Calculated properties

With DFT (PBEsol), we obtain for a neutral interstitial oxygen atom (O_i) in ordered InAs0.75Sb0.25 in #1 (32-atom supercell, elemental reference states) a ΔEf of -0.97 eV. With GAM, we obtain for neutral antisite arsenic on the aluminum sublattice (As_Al) (site 2 of 2) in In2Al3P2As3 in #5 (30-atom supercell, elemental reference states) (remark: doubtful: it includes the strain energy of another functional's geometry) a ΔEf of 1.34 eV. With hybrid DFT (HSE06), we obtain for a neutral Si vacancy (5-fold site) in La2Ir4CuSi3 in P-4m2 (30-atom cell, from the pure elements) (remark: doubtful: it includes the strain energy of another functional's geometry) a ΔEf of 3.99 eV. Calculations on a neutral Ca-on-Co antisite in CaCoAsO4F in C2/c (32-atom cell, from the pure elements) with hybrid DFT (HSE06) (remark: doubtful: it includes the strain energy of another functional's geometry) yield a ΔEf of -3.17 eV.